First-principles data

We ran GGA-PBEsol on PdNiGeSi (Pmn21) (-2% biaxial strain in the (001) plane) and found that its calculated VBM–CBM gap is 0.0 eV.